First-principles data

compound	case	functional	remark	shortest bond length W-Cl [Å]	longest bond length W-Cl [Å]	shortest bond length W-W (to the surface) [Å]	longest bond length W-W (to the surface) [Å]	height above the adsorbate-free surface's top heavy atom [Å]
bare W(110)	W atom (in Cl4W; bonded to 4 Cl, and to 4 W of the surface) of reacted WCl6 (split into Cl4W (on W) and 2 × Cl (on W)), coverage 0.88 per nm²	r2SCAN+rVV10	other products may be lower	2.38	2.59	2.57	3.05	2.1